According to r2SCAN+rVV10, a free-standing brookite TiO2(010) slab with 5 cation layers (orientation given in the axes of a 9.2 × 5.4 × 5.1 Å cell, both faces clean) (remark: not checked against measurements) has an effective CN in cation plane 1, numbered from the surface inward and averaged over both faces of 4.5, an effective CN in cation plane 2, numbered from the surface inward and averaged over both faces of 5.5 and an effective CN in cation plane 3, numbered from the surface inward and averaged over both faces of 5.6. According to r2SCAN+rVV10, a vacuum-separated ZrO2 (110) slab containing 8 cation planes and constructed from the non-centrosymmetric orthorhombic structure (space group Pca2_1) (polarization along c, NH substituted for O on both surfaces, 1 per surface per 37 Å² cell) (remark: not checked against measurements) has an effective CN in cation plane 1, numbered from the surface inward and averaged over both faces of 5.3, an effective CN in cation plane 2, numbered from the surface inward and averaged over both faces of 6.5, an effective CN in cation plane 3, numbered from the surface inward and averaged over both faces of 6.9 and an effective CN in cation plane 4, numbered from the surface inward and averaged over both faces of 6.8.